amorphous In-Ga-Zn oxide (In:Ga:Zn = 1:3:2), In atom (with a share of the trapped electrons; neighbours O at 2.14 and 2.43 Å; nearest metal Ga at 3.01 Å; 2.57 Å from the defect) at interstitial H (charge -1; as a hydroxyl; nearest metals Ga at 2.4 Å, Ga at 2.4 Å, In at 2.6 Å, In at 2.6 Å and Ga at 3.0 Å) | r2SCAN ΔSCF (remark: not checked against measurements; a learned potential made the glass; it may ionize in a larger cell; metals trap two of the electrons, and in HSE06 such forms are almost never as stable as charge +1; without the cell's charged background, about 0.2 eV higher per unit of positive charge) | ΔBE(In 3d) relative to the In mean in the defect-free film: -0.58 eV
Cl/Si(001)-(2×1) with ε∥ = −1.5%, reaction SiCl2(g) + Cl* → SiCl3* (insertion in a surface bond) at a surface Si atom, 2.29 nm² cell | r2SCAN+rVV10 (remark: not checked against measurements) | Ea (relative to the adsorbed state): 0.35 eV | ETS relative to separated reactants: 0.07 eV | activation energy of the reverse reaction: 1.63 eV | Ea,overall (largest energy increase from any state to a later one): 0.35 eV
hydroxylated α-Al2O3(0001), with 15.3 bridging OH per nm², band of the antisymmetric C-H stretch of CH3 bonded to O (one mode per cell) at the reacting site after the step O-H* + Hf(MeCp)2Me(OMe) → O-Hf(MeCp)2(OMe)* + CH4, 1.4 nm² cell | r2SCAN+rVV10 (remark: such values missed their lab check in r2SCAN+rVV10; the product may have lower forms) | vibrational frequency in the harmonic approximation: 3041 cm⁻¹ | anharmonic frequency (Morse estimate): 2903 cm⁻¹ | harmonic freq. (deuterated, H → D): 2253 cm⁻¹
cubic aluminum phosphide, C_P defect, charge -1 | PBEsol | diagonal element of the isotropic on-site force-constant matrix of C: 15.5 eV/Å²
process PbI4(g) + e⁻ → PbI3(g) + I⁺(g) + 2e⁻ | B2GP-PLYP-D3(BJ)//ωB97X-D3(BJ) (remark: not checked against measurements) | thermodynamic energy threshold E_thr at 0 K: 11.86 eV
InGaZnO4 in P2/m, N on O's site, with its cations ordered, on the O site with 2 Ga + 2 Zn neighbours at a mean 2.03 Å, net spin 2 μB at charge +1 and 1 μB at charge 0, in a metastable form at charge +1 | HSE06 (remark: one charge is never the lowest (negative U); from an extrapolated curve; such barriers missed their lab check, and real ones can be far lower) | nonradiative electron capture barrier in the Marcus approximation, charge state +1 before capture: 1.28 eV | classical thermal barrier for hole capture from the 1D configuration-coordinate model, starting charge state 0: 0.05 eV | Eb (Marcus), hole capture, q = 0: 0.06 eV
zinc oxide (ZnO), Mn_Zn defect, net spin 4 μB at charge +1 and 5 μB at charge 0 | DD-r2SCAN | mass-weighted atomic displacement between the relaxed +1 and 0 charge states: 1.70 amu^½ Å | largest atomic displacement between the +1 and 0 charge states: 0.24 Å
AlN(10-10) with NH2 and H coadsorbed one per site on all first-layer Al and N atoms respectively, band of the antisymmetric N-H stretch of NH2 bonded to Al and Hf (one mode per cell) at the reacting site after the step N-H* + HfCl4 → N-HfCl3* + HCl, 0.9 nm² cell | rev-vdW-DF2 (remark: the product may have lower forms) | average length of the stretching bonds: 1.030 Å
gaseous SiHI2, name: diiodosilyl radical | ωB97X-D3(BJ) | distance between Si and H: 1.485 Å | silicon–iodine distance (centre to ligand): 2.410 Å | angle subtended at Si by H and I: 108 degrees | I–Si–I angle: 112 degrees
gaseous NiBr(NH2)⁺, doublet, cation of: amidobromonickel | ωB97X-D3(BJ) (remark: a ground state's spin is unsure) | Ni partial atomic charge (Hirshfeld): 0.55 e | Br partial atomic charge (Hirshfeld): 0.06 e | net Hirshfeld charge on the amido (NH2) group: 0.39 e | Hirshfeld ρs(Ni): 1.50 | Hirshfeld ρs(Br): 0.38 | Hirshfeld ρ_spin(NH2): -0.89
an isolated pair of neutral B and Tc atoms, lowest electronic state found, head-on collision, by centre-of-mass energy | scalar-relativistic LDA (remark: not checked against measurements) | minimum interatomic separation R_min in a collision at 1000 eV: 0.379 Å | minimum interatomic separation R_min in a collision at 3000 eV: 0.238 Å
phosphosilicate glass with one P to eight Si (modelled as Si32P4O74), reaction P-O + NH3 → P-NH2 + H-O of one molecule with one P-O bond, at one 1.57 Å bond picked as typical, with the attacked P bonded to 4 O, and the leaving O to 1 P and 1 Si at an angle of 134° to the bond | r2SCAN+rVV10 (remark: not checked against measurements; the glass is a bond-switching model) | reactant complex energy with respect to the isolated molecule and the empty glass: -0.45 eV
rocksalt MgO, (111) film at 0% biaxial strain, space group Fm-3m, pseudocubic axes a ≤ b ≤ c | PBEsol (remark: the same calculation in PBEsol on the r2SCAN+rVV10 structure missed its lab check) | electronic dielectric constant along a: 3.17 | clamped-ion permittivity along the b axis: 3.17 | high-frequency dielectric constant along c: 3.17
regular zinc-oxygen bond near the interface of amorphous Al2O3 on amorphous InGa3Zn2O8, 1.6 Å into the amorphous InGa3Zn2O8 from interface 1, total charge 0, reaction: Zn-O + H2 → Zn-H + H-O | r2SCAN + harmonic transition-state theory (remark: one path at one site in one model; only H's modes are counted; no tunnelling; not checked against measurements) | hydrogen-to-deuterium isotope effect on the forward reaction rate at 125 °C: 2.4 | hydrogen-to-deuterium isotope effect on the forward reaction rate at 400 °C: 2.1 | hydrogen-to-deuterium isotope effect on the backward reaction rate at 125 °C: 2.5 | hydrogen-to-deuterium isotope effect on the backward reaction rate at 400 °C: 1.8
SiO2/Si0.75Ge0.25(001) stack with the Si0.75Ge0.25 coherently strained to silicon, Si atom (bonded to 1 O at 1.66 Å and 3 Si at 2.36 to 2.42 Å; 0.8 Å into the Si0.75Ge0.25 from the interface) in a stack | PBEsol ΔSCF on HSE06 geometries (remark: atoms' shifts narrowly missed their lab check; one small model of the interface; the alloy is an ordered stand-in; the frozen core made Si's shifts 12% too large in test molecules) | Si 2p CLS vs. mean BE inside Si0.75Ge0.25: 0.88 eV | initial-state (IS) term of the Si 2p core-level shift (CLS) with the mean line inside the Si0.75Ge0.25 set to zero: 0.57 eV | final-state contribution to the Si 2p core-level shift relative to the mean line inside the Si0.75Ge0.25: 0.31 eV
substrate-free HfO2 film 6 cation layers thick, cut parallel to the (010) plane of the antipolar Pbca crystal, indexed on a 10.0 × 5.2 × 5.0 Å cell, in-plane lattice relaxed, with areas as cut, bare | LDA on r2SCAN+rVV10 geometries (remark: not checked against measurements) | γ_surf (mean of both faces): 2.05 J/m² | energy with respect to the bulk monoclinic (P21/c) phase: 564.2 meV per cation | energy of the parent bulk crystal relative to the bulk monoclinic (P21/c) phase: 28.9 meV per cation | absolute electrostatic potential energy difference between the vacuum regions on either side of the slab: 0.00 eV
amorphous 2:1:1 indium-gallium-zinc oxide, O atom (bonded to 1 In, 1 Ga and 1 Zn at 1.83 to 2.08 Å) (the higher in coupling of 2 such), defect-free, quenched sample 5 | r2SCAN (remark: such values missed their lab check; a learned potential made the glass) | C_Q (e²qQ/h) of ¹⁷O: 5.35 MHz | asymmetry ηQ of the quadrupole coupling tensor: 0.54
amorphous 4:2:3 indium-gallium-zinc oxide, O atom (bonded to 2 In, 1 Ga and 1 Zn; 3.30 Å from the defect) at an O vacancy holding two H (charge +2; as one H on metal and a hydroxyl; the missing O was bonded to 4 In; nearest metals In at 2.1 Å, In at 2.3 Å, In at 2.6 Å, In at 2.6 Å and In at 3.3 Å) | HSE06 on r2SCAN geometries (remark: such values missed their lab check; a learned potential made the glass) | C_Q (e²qQ/h) of ¹⁷O: -3.45 MHz
gaseous TaCl4(OH), name: tetrachloro(hydroxo)tantalum | binary-encounter-Bethe (BEB) theory on Hartree-Fock orbitals with an ωB97M-V threshold (remark: not checked against measurements; Hartree-Fock's electronic state may differ from DFT's) | total ionization cross section at an incident electron energy of 12 eV: 0.0797 Å² | total ionization cross section at an incident electron energy of 15 eV: 1.35 Å² | total ionization cross section at an incident electron energy of 20 eV: 5.38 Å² | total ionization cross section at an incident electron energy of 30 eV: 11.0 Å² | total ionization cross section at an incident electron energy of 50 eV: 15.7 Å² | total ionization cross section at an incident electron energy of 70 eV: 16.8 Å²
an adlayer of atomic I on Si-terminated hexagonal MoSi2(10-11), 1.07 nm² cell | r2SCAN+rVV10//rev-vdW-DF2 (remark: not checked against measurements; the surface itself rearranges) | integral formation energy per adsorbate at 0.9 nm⁻², referred to gaseous I2: -1.75 eV | integral formation energy per adsorbate at 1.9 nm⁻², referred to gaseous I2: -1.65 eV | integral formation energy per adsorbate at 2.8 nm⁻², referred to gaseous I2: -1.57 eV | integral formation energy per adsorbate at 3.7 nm⁻², referred to gaseous I2: -1.52 eV | integral formation energy per adsorbate at 4.7 nm⁻², referred to gaseous I2: -1.45 eV | integral formation energy per adsorbate at 6.6 nm⁻², referred to gaseous I2: -1.32 eV
(101)-oriented alpha-cristobalite SiO2 with 4.9 Q3 Si-OH surface sites per nm², band of the O-H stretch of hydrogen-bonded OH bonded to Si (the lower in wavenumber of 2 such; one mode per cell) at the reacting site after the step O-H* + Hf(OMe)4 → O-Hf(OMe)3* + MeOH, 1.6 nm² cell | r2SCAN+rVV10 (remark: such values missed their lab check in r2SCAN+rVV10; the product may have lower forms) | vibrational frequency in the harmonic approximation: 3293 cm⁻¹ | harmonic freq. (deuterated, H → D): 2405 cm⁻¹
solid Si5H8Cl4 (SMILES Cl[SiH2][Si]([SiH2]Cl)([SiH2]Cl)[SiH2]Cl), molecular crystal, space group I-4, 1 formula unit per primitive cell | rev-vdW-DF2 (remark: this method missed its lab check on differences between like compounds; probably too high, as the crystal has no thermal expansion or disorder; a very soft mode may overstate the entropy and pressure) | sublimation entropy ΔS_sub at 298 K and 1 bar: 289 J/(mol K)
TiO2 (anatase, 8 f.u.) with 2 of the Ti sites occupied by Y and 1 of the O sites vacant, lowest arrangement found, stress-free | r2SCAN+rVV10 (remark: this method missed its lab check; the anatase cell is probably only metastable; the anatase cell is partly reconstructed; these methods wrongly put other TiO2 phases below rutile) | relative phase energy E − E(rutile): -68.2 meV per formula unit
reaction YCl2(SH)(g) → YCl2(g) + SH(g) | r2SCAN-D4//ωB97X-D3(BJ) (remark: not checked against measurements) | bond strength (BDE, 0 K): 4.00 eV
reaction RhH(PF3)4(g) + 2 SiH3Cl(g) → RhSi(s) + 4 PF3(g) + SiCl2(g) + 7/2 H2(g) | optB88-vdW//rev-vdW-DF2 (remark: this method missed its lab check, putting depositions too far uphill) | reaction energy (electronic): 1.54 eV | ΔG_rxn (200 °C, each gas at 1 bar): -2.49 eV | ΔG_rxn (300 °C, each gas at 1 bar): -3.24 eV | ΔG_rxn (400 °C, each gas at 1 bar): -3.99 eV
H-covered 4H-SiC(11-20), neutral Ge atom on Si's site, 1.07 nm² cell | RPBE//r2SCAN+rVV10 (remark: r2SCAN+rVV10 missed its lab check) | segregation energy from the fifth atomic layer to the top atomic layer (negative if favourable): -0.25 eV | segregation energy from the fifth atomic layer to the second atomic layer (negative if favourable): -0.03 eV | segregation energy from the fifth atomic layer to the third atomic layer (negative if favourable): -0.01 eV | segregation energy from the fifth atomic layer to the fourth atomic layer (negative if favourable): 0.00 eV
gas-phase abstraction from MoO2I2 by SiH3 to form MoO2I and SiH3I | ωB97X-D3(BJ) | 298 K reaction entropy at 1 bar: 20.6 J/(mol K) | zero-point energy correction to the reaction enthalpy: 6.8 kJ/mol
bare C54-TiSi2(001), surface Ti atom (bonded to 8 Si, and to N of the adsorbate; 0.1 Å above the adsorbate-free surface's top heavy atom) beside intact adsorbed NMe3, coverage 0.64 per nm² | r2SCAN ΔSCF on r2SCAN+rVV10 geometries (remark: its lab check passed, but had no case like this; the thin slab distorts; the surface is metastable, as it has a lower form) | Ti 2p3/2 core-level shift with respect to the substrate line: 0.74 eV | initial-state part of BE(Ti 2p3/2) − BE(substrate Ti 2p3/2): 1.13 eV | final-state (screening) contribution to the Ti 2p3/2 binding energy shift from the substrate line: -0.39 eV
B2 RuAl in Pm-3m, Nb on Ru's site | r2SCAN (remark: not checked against measurements) | principal value of the isotropic elastic dipole tensor, P (positive = expansive): 10.0 eV
Hf0.5Zr0.5O2:La (6.25 cat%) in the monoclinic P21/c phase with compensating V_O on 1.56% of sites, clamped to the polar phase's (001) plane at +1% biaxial strain, in its own lowest orientation, one quasi-random Hf15Zr15La2O63 cell | LDA (remark: not checked against measurements) | mean static k value at fixed strain: 19.6 | static relative permittivity perpendicular to the film plane, strain held fixed, long axis along the normal and twofold axis lying in the plane: 16.3 | average high-frequency dielectric constant ε∞: 5.15 | smallest principal value of εr^S (static): 16.1 | intermediate principal static dielectric constant at constant strain: 21.0 | highest principal component of the static clamped-strain permittivity: 21.8
aqueous cleavage of the Si-N bond of Si(NH2)2F-NHSiH3 (a cluster model of silicon nitride) by water (helped by NH4⁺), 3 further explicit waters, etchant at 1 mol/L, associative path | ωB97M-V/SMD//B3LYP-D4 (remark: this method missed its lab check) | electronic energy of the third intermediate (an adduct) with respect to the isolated reactants: -104.3 kJ/mol | relative electronic energy of the H-transfer transition state TS4 (separated reactants as zero): -72.4 kJ/mol | electronic energy of INT4 (adduct) relative to the separated reactants: -99.3 kJ/mol | electronic energy of the fifth transition state relative to the separated reactants (Si-O forms and H transfer): -75.2 kJ/mol | electronic energy change from the separated reactants to the fifth intermediate (an adduct): -124.6 kJ/mol | electronic energy of the sixth transition state relative to the separated reactants (2 H transfers): -89.5 kJ/mol
Hf0.5Zr0.5O2:Ba (Pca2₁, 3.12% cation-site substitution, 1.56% of O sites vacant for charge balance), (001) film at -3% biaxial strain, one quasi-random Zr16Hf15BaO63 cell, single domain, axis 1 the long one and 3 along the polarization as counted from fluorite | PBEsol (remark: not checked against measurements) | elastic stiffness coefficient c11 (Voigt notation): 439 GPa | elastic stiffness coefficient c22 (Voigt notation): 350 GPa | elastic stiffness coefficient c33 (Voigt notation): 388 GPa | elastic stiffness coefficient c23 (Voigt notation): 144 GPa | elastic stiffness coefficient c13 (Voigt notation): 142 GPa | elastic stiffness coefficient c12 (Voigt notation): 200 GPa